[TM] BaLa₂YRu [P4/mmm]: formation energy = 0.0 eV per atom